monoclinic ordered In0.5Ga0.5PO4 (space group C2, monoclinic) by hybrid DFT (HSE06) => ρ 3.279 g/cm^3, average nearest-neighbour interatomic distance 1.596 Å, unit-cell edge length a 7.220 Å, cell length b 7.204 Å, cell length c 7.293 Å, conventional unit cell angle β 90.08 degrees
orthorhombic HfSi2C3 (space group Pmm2, orthorhombic) by DFT (r2SCAN) => ρ 6.188 g/cm^3, average nearest-neighbour interatomic distance 1.943 Å, unit-cell edge length a 3.217 Å, cell length b 9.772 Å, cell length c 4.621 Å, avg. NN distance at the Hf site (4 neighbors) 2.125 Å
rhombohedral ordered Sn0.4375Si0.5625 (space group R3m, rhombohedral) by DFT (r2SCAN) => ρ 4.302 g/cm^3, average nearest-neighbour interatomic distance 2.503 Å, unit-cell edge length a 4.180 Å, cell length c 82.94 Å, avg. NN distance at the Sn site (4 neighbors) 2.673 Å
hexagonal Ti6CN5 (space group P-6m2, hexagonal) by DFT (r2SCAN) => ρ 5.149 g/cm^3, average nearest-neighbour interatomic distance 2.149 Å, unit-cell edge length a 2.910 Å, cell length c 16.23 Å, avg. NN distance at the Ti site (6 neighbors) 2.157 Å
ZrW2SSe5 (space group P3m1) by r2SCAN+rVV10 => ρ 7.564 g/cm^3, average nearest-neighbour interatomic distance 2.563 Å, unit-cell edge length a 3.484 Å, cell length c 18.50 Å, avg. NN distance at the W site (6 neighbors) 2.562 Å
LuTa2Ru3 (space group P4/mmm) by DFT (r2SCAN) => ρ 14.08 g/cm^3, average nearest-neighbour interatomic distance 2.736 Å, unit-cell edge length a 3.187 Å, cell length c 9.753 Å, avg. NN distance at the Lu site (12 neighbors) 2.995 Å
tetragonal LuTe (lutetium telluride) (space group P4/nmm, tetragonal) by DFT (r2SCAN) => ρ 9.192 g/cm^3, average nearest-neighbour interatomic distance 3.008 Å, unit-cell edge length a 4.119 Å, cell length c 6.444 Å, avg. NN distance at the Lu site (10 neighbors) 3.324 Å
hexagonal MoSe2 (molybdenum selenide) (space group P-6m2, hexagonal) by r2SCAN+rVV10 => ρ 6.231 g/cm^3, average nearest-neighbour interatomic distance 2.527 Å, unit-cell edge length a 3.302 Å, cell length c 7.164 Å, avg. NN distance at the Se site (3 neighbors) 2.527 Å [experimental value: MoSe2 (hexagonal, P63/mmc): density 6.9806 g/cm³ (single crystal)]
monoclinic ScAsSe3 (space group P21/m, monoclinic) by DFT (PBEsol) => ρ 4.982 g/cm^3, average nearest-neighbour interatomic distance 2.622 Å, unit-cell edge length a 6.685 Å, cell length b 3.781 Å, cell length c 9.644 Å, conventional unit cell angle β 102.7 degrees
tetragonal LaTeI (space group P4/nmm, tetragonal) by DFT (r2SCAN) => ρ 6.218 g/cm^3, average nearest-neighbour interatomic distance 3.255 Å, unit-cell edge length a 4.941 Å, cell length c 8.609 Å, avg. NN distance at the I site (8 neighbors) 3.436 Å
tetragonal ordered CsNa0.25Li0.75Se (space group I-42m, tetragonal) by DFT (r2SCAN) => ρ 4.063 g/cm^3, average nearest-neighbour interatomic distance 3.010 Å, unit-cell edge length a 6.764 Å, cell length c 15.92 Å, average distance from Na to its 4 nearest neighbors 2.846 Å, average distance from Li to its 4 nearest neighbors 2.734 Å
Mg2BeHgZn2Te6 (space group C2) by hybrid DFT (HSE06) => ρ 5.291 g/cm^3, average nearest-neighbour interatomic distance 2.618 Å, unit-cell edge length a 6.222 Å, cell length b 18.70 Å, cell length c 6.228 Å, conventional unit cell angle β 90.10 degrees
La2Al2SeS3 (space group Pm) by hybrid DFT (HSE06) => ρ 4.758 g/cm^3, average nearest-neighbour interatomic distance 2.587 Å, unit-cell edge length a 5.809 Å, cell length b 4.021 Å, cell length c 7.575 Å, conventional unit cell angle β 90.06 degrees
orthorhombic SnAu2Ba2SbGe4 (space group Amm2, orthorhombic) by DFT (r2SCAN) => ρ 7.962 g/cm^3, average nearest-neighbour interatomic distance 2.852 Å, unit-cell edge length a 6.908 Å, cell length b 6.887 Å, cell length c 10.52 Å, avg. NN distance at the Au site (5 neighbors) 2.669 Å
monoclinic Ag4In3SnSb4 (silver indium tin antimonide) (space group Pm, monoclinic) by DFT (PBEsol) => ρ 8.353 g/cm^3, average nearest-neighbour interatomic distance 2.932 Å, conventional unit cell angle β 90.75 degrees, average distance from In to its 15 nearest neighbors 3.394 Å, average distance from Sn to its 15 nearest neighbors 3.402 Å
trigonal CaYCo2Ge2 (calcium yttrium cobalt germanide) (space group P-3m1, trigonal) by DFT (PBEsol) => ρ 5.978 g/cm^3, average nearest-neighbour interatomic distance 2.565 Å, unit-cell edge length a 4.076 Å, cell length c 7.569 Å, avg. NN distance at the Co site (3 neighbors) 2.357 Å
cubic intermetallic Pt3Tl (space group Pm-3m, cubic) by DFT (r2SCAN) => ρ 19.55 g/cm^3, average nearest-neighbour interatomic distance 2.873 Å, unit-cell edge length a 4.063 Å, avg. NN distance at the Tl site (12 neighbors) 2.873 Å
KInS2 (space group R3m) by DFT (r2SCAN) => ρ 3.761 g/cm^3, average nearest-neighbour interatomic distance 2.787 Å, unit-cell edge length a 3.881 Å, cell length c 22.14 Å, avg. NN distance at the K site (6 neighbors) 3.176 Å
cubic intermetallic SrCaZnGa (space group F-43m, cubic) by DFT (PBEsol) => ρ 4.228 g/cm^3, average nearest-neighbour interatomic distance 3.224 Å, unit-cell edge length a 7.446 Å, avg. NN distance at the Zn site (8 neighbors) 3.224 Å
monoclinic Na2LiN9 (sodium lithium nitride) (space group C2/m, monoclinic) by DFT (PBEsol) => ρ 1.864 g/cm^3, average nearest-neighbour interatomic distance 1.487 Å, unit-cell edge length a 6.088 Å, cell length b 10.58 Å, cell length c 5.333 Å, conventional unit cell angle β 111.9 degrees
triclinic Hg3Sb2Cl2 (space group P-1, triclinic) by rVV10 => ρ 6.370 g/cm^3, average nearest-neighbour interatomic distance 2.594 Å, unit-cell edge length a 4.749 Å, cell length b 6.476 Å, cell length c 8.548 Å, mean nearest-neighbour distance of Cl 2.477 Å
Cs2SiCl4Br2 (space group I4/mmm) by hybrid DFT (HSE06) => ρ 3.308 g/cm^3, average nearest-neighbour interatomic distance 2.606 Å, unit-cell edge length a 7.553 Å, cell length c 10.48 Å, avg. NN distance at the Si site (6 neighbors) 2.284 Å
orthorhombic intermetallic Mg5Pt3 (space group Cmmm, orthorhombic) by DFT (r2SCAN) => ρ 8.901 g/cm^3, average nearest-neighbour interatomic distance 2.736 Å, avg. 1NN shell distance (Pt site) 2.796 Å
triclinic ordered WSe0.5S0.5Te (space group P1, triclinic) by r2SCAN+D3(BJ) => ρ 8.834 g/cm^3, average nearest-neighbour interatomic distance 2.527 Å, unit-cell edge length a 6.720 Å, cell length b 6.722 Å, cell length c 7.938 Å, average distance from Se to its 3 nearest neighbors 2.532 Å
In5Sn (space group C2) by DFT (PBEsol) => ρ 7.424 g/cm^3, average nearest-neighbour interatomic distance 3.287 Å, unit-cell edge length a 10.02 Å, cell length b 5.709 Å, cell length c 6.411 Å, conventional unit cell angle β 122.3 degrees
Cs2SnGeF2Br4 (space group Pm) by hybrid DFT (HSE06) => ρ 4.173 g/cm^3, average nearest-neighbour interatomic distance 2.572 Å, unit-cell edge length a 8.672 Å, cell length b 4.377 Å, cell length c 8.931 Å, conventional unit cell angle β 106.9 degrees
rhombohedral NaInS2 (sodium indium sulfide) (space group R-3m, rhombohedral) by DFT (PBEsol) => ρ 4.045 g/cm^3, average nearest-neighbour interatomic distance 2.694 Å, unit-cell edge length a 3.800 Å, cell length c 19.89 Å, avg. NN distance at the S site (6 neighbors) 2.754 Å [experimental value: a = 3.803, c = 19.89 Å (α-NaFeO2 type, X-ray diffraction)]
trigonal V2O (vanadium oxide) (space group P-3m1, trigonal) by DFT (r2SCAN) => ρ 6.279 g/cm^3, average nearest-neighbour interatomic distance 2.072 Å, unit-cell edge length a 2.675 Å, cell length c 5.032 Å, avg. NN distance at the V site (3 neighbors) 2.072 Å
cubic intermetallic Ti6PtAl (space group Pm-3, cubic) by DFT (r2SCAN) => ρ 6.519 g/cm^3, average nearest-neighbour interatomic distance 2.563 Å, unit-cell edge length a 5.062 Å, avg. NN distance at the Ti site (14 neighbors) 2.942 Å
rhombohedral InGa3Al3P7 (indium gallium aluminum phosphide) (space group R3m, rhombohedral) by DFT (r2SCAN) => ρ 3.488 g/cm^3, average nearest-neighbour interatomic distance 2.375 Å, unit-cell edge length a 3.907 Å, cell length c 67.16 Å, avg. NN distance at the P site (4 neighbors) 2.396 Å
trigonal BaTiNb2O8 (barium titanium niobium oxide) (space group P-3m1, trigonal) by hybrid DFT (HSE06) => ρ 4.069 g/cm^3, average nearest-neighbour interatomic distance 1.913 Å, unit-cell edge length a 5.765 Å, cell length c 7.075 Å, avg. NN distance at the Nb site (4 neighbors) 1.835 Å
TiCu5 (space group Cmmm) by DFT (r2SCAN) => ρ 8.194 g/cm^3, average nearest-neighbour interatomic distance 2.538 Å, unit-cell edge length a 3.773 Å, cell length b 10.84 Å, cell length c 3.623 Å, avg. NN distance at the Cu site (12 neighbors) 2.593 Å